- orthorhombic CaHfO3 (Pnma): DFT-PBEsol volumetric mass density 7.05 g cm⁻³, signed distance to the hull of all other phases (positive above) -31 meV atom⁻¹
- Dy3Co6Sn5 (Immm): r²SCAN+rVV10 volumetric mass density 9.33 g cm⁻³, signed distance to the hull of all other phases (positive above) 53 meV atom⁻¹, electronic density of states at the Fermi level N(E_F) 0.61 per eV per atom
- SrCaLaBiO6 (Pc): r²SCAN+rVV10 volumetric mass density 6.25 g cm⁻³, cohesive energy 5.45 eV/atom
- O12OsY6 (R-3): DFT-r2SCAN volumetric mass density 5.94 g cm⁻³, signed distance to the hull of all other phases (positive above) -17 meV atom⁻¹, cohesive energy 6.85 eV/atom
- Ca2MgTeO6 (P21/c): r²SCAN+rVV10 volumetric mass density 4.71 g cm⁻³, signed distance to the hull of all other phases (positive above) -33 meV atom⁻¹, cohesive energy 5.20 eV/atom
- As3Ge2Hg2P (C2): r²SCAN+rVV10 volumetric mass density 6.86 g cm⁻³, signed distance to the hull of all other phases (positive above) 44 meV atom⁻¹, cohesive energy 2.78 eV/atom, electronic density of states at the Fermi level N(E_F) 0.00 per eV per atom
- H2NO3Rb3Sn (P-1): DFT-r2SCAN volumetric mass density 4.05 g cm⁻³, signed distance to the hull of all other phases (positive above) 47 meV atom⁻¹, cohesive energy 3.54 eV/atom
- wurtzite mercury telluride: r²SCAN+rVV10 volumetric mass density 7.84 g cm⁻³, cohesive energy 1.78 eV/atom, electronic density of states at the Fermi level N(E_F) 0.004 per eV per atom [observed: HgTe (F-43m): cohesive energy = 295 kJ/mol (heats of formation); HgTe (zincblende, F-43m): density = 8.21 g/cm³]
- TaFeSi2 (Pbam): DFT-r2SCAN volumetric mass density 9.40 g cm⁻³, signed distance to the hull of all other phases (positive above) 28 meV atom⁻¹, cohesive energy 5.92 eV/atom, electronic density of states at the Fermi level N(E_F) 0.47 per eV per atom
- GeP4SnZn2 (I-4): DFT-r2SCAN volumetric mass density 4.36 g cm⁻³, signed distance to the hull of all other phases (positive above) 7 meV atom⁻¹, cohesive energy 3.23 eV/atom
- CaNiSi2 (Cmcm): DFT-r2SCAN volumetric mass density 3.86 g cm⁻³, signed distance to the hull of all other phases (positive above) -12 meV atom⁻¹, cohesive energy 4.63 eV/atom, electronic density of states at the Fermi level N(E_F) 0.39 per eV per atom
- CTaV2 (C222_1): DFT-r2SCAN volumetric mass density 9.55 g cm⁻³, signed distance to the hull of all other phases (positive above) 87 meV atom⁻¹, cohesive energy 6.64 eV/atom, electronic density of states at the Fermi level N(E_F) 0.54 per eV per atom
- Nb3Tc (P4/mmm): DFT-r2SCAN volumetric mass density 9.27 g cm⁻³, signed distance to the hull of all other phases (positive above) 16 meV atom⁻¹, cohesive energy 6.61 eV/atom, electronic density of states at the Fermi level N(E_F) 0.61 per eV per atom
- Li3IrO4 (Cmmm): DFT-r2SCAN volumetric mass density 6.40 g cm⁻³, signed distance to the hull of all other phases (positive above) 10 meV atom⁻¹, cohesive energy 4.55 eV/atom
- Al8LiNi4 (I4/mmm): r²SCAN+rVV10 volumetric mass density 4.27 g cm⁻³, signed distance to the hull of all other phases (positive above) 55 meV atom⁻¹, cohesive energy 4.40 eV/atom, electronic density of states at the Fermi level N(E_F) 0.31 per eV per atom
- Mo2Nb3Ti4 (P-1): DFT-r2SCAN volumetric mass density 7.22 g cm⁻³, signed distance to the hull of all other phases (positive above) 33 meV atom⁻¹, cohesive energy 5.51 eV/atom, electronic density of states at the Fermi level N(E_F) 1.18 per eV per atom
- HgZr(AsO4)2 (C2/m): r²SCAN+rVV10 volumetric mass density 5.18 g cm⁻³, signed distance to the hull of all other phases (positive above) 22 meV atom⁻¹, cohesive energy 4.80 eV/atom
- S3Te2Y6 (C2/m): DFT-r2SCAN volumetric mass density 5.13 g cm⁻³, signed distance to the hull of all other phases (positive above) 75 meV atom⁻¹, cohesive energy 5.22 eV/atom, electronic density of states at the Fermi level N(E_F) 0.33 per eV per atom
- KNaNbO5Sm (P4/nmm): DFT-r2SCAN volumetric mass density 4.81 g cm⁻³, signed distance to the hull of all other phases (positive above) -14 meV atom⁻¹
- BaNaO3Tl (C2/c): DFT-r2SCAN volumetric mass density 7.02 g cm⁻³, signed distance to the hull of all other phases (positive above) -2 meV atom⁻¹, cohesive energy 4.00 eV/atom
- B3Ba4N6Na (Im-3m): DFT-r2SCAN volumetric mass density 4.62 g cm⁻³, signed distance to the hull of all other phases (positive above) -39 meV atom⁻¹, cohesive energy 5.22 eV/atom [observed: density = 4.61 g/cm³ (cubic, calculated from X-ray cell)]
- CaCrLaO6Ti (Pc): r²SCAN+U volumetric mass density 5.40 g cm⁻³, signed distance to the hull of all other phases (positive above) 2 meV atom⁻¹
- Pd15Se32Ta (P1): DFT-r2SCAN volumetric mass density 7.05 g cm⁻³, signed distance to the hull of all other phases (positive above) 37 meV atom⁻¹, cohesive energy 3.47 eV/atom, electronic density of states at the Fermi level N(E_F) 0.40 per eV per atom
- GeS4Tl4 (Cc): DFT-r2SCAN volumetric mass density 6.55 g cm⁻³, signed distance to the hull of all other phases (positive above) -26 meV atom⁻¹, cohesive energy 3.18 eV/atom [observed: GeS4Tl4 (monoclinic): density = 6.74 g/cm³ (directly measured density)]